First-principles data

a regular Al-O bond near the interface of Al2O3 on Al0.25Ga0.75N(0001) (1.6 Å into the amorphous Al2O3 from interface 1, the Ga face, (0001), of Al0.25Ga0.75N against Al2O3, total charge 0, reaction: Al-O + H2 → Al-H + H-O) was studied in HISS + transition-state theory with a kT/h prefactor (remark: one path at one site in one model; not checked against measurements), where its lg(k_f/s⁻¹), ZPE-corrected, at 125 °C equals 8.8 and its lg(k_f/s⁻¹), ZPE-corrected, at 400 °C equals 10.7.

a single Mo atom adsorbed on the Se side of free-standing 2H Janus MoSSe monolayer was studied in dielectric-dependent range-separated hybrid r²SCAN (remark: the same atoms are lower as another defect; such values missed their lab check), where its donor level (+/0) above E_v equals 1.20 eV, its donor ionization energy (+/0) equals 1.39 eV, its CTL (+1/0) w.r.t. vacuum equals -5.14 eV, its acceptor ionization energy (0/-) equals 2.74 eV, its acceptor level (0/-) below E_c equals -0.15 eV and its CTL (0/-1) w.r.t. vacuum equals -3.59 eV.

Si incorporated on the Hf sublattice complexed with Mg incorporated on the Hf sublattice in monoclinic hafnium dioxide (P2_1/c) (charge -2, C1 symmetry, local vibrational mode: the highest of 2, mainly a stretch of O-Si) was studied in r²SCAN (remark: its lab check passed, but had no case like this), where its change in harmonic wavenumber when the defect's silicon-28 atom is replaced by silicon-30 equals -10.6 cm-1 and its harmonic wavenumber shift Δν for ¹⁸O-for-¹⁶O substitution at one oxygen atom 1.64 Å from the defect's silicon equals -18.6 cm-1.

Within RPBE//r²SCAN+rVV10, the etch step (*O)4Si + HF(g) → (*O)3SiF + *OH (HF breaking the Si-O back bond) on bare α-quartz SiO2(0001), closed by siloxane bridges (simulation cell with a 1.44 nm² cross-section parallel to the surface) (remark: r2SCAN+rVV10 missed its lab check on barriers; a higher saddle may lie on the way) is found to have a barrier height measured from the adsorbed state of 2.30 eV, an energy of the transition state relative to the isolated reactants of 2.26 eV and an activation energy of the reverse reaction, measured from an intermediate of 0.55 eV.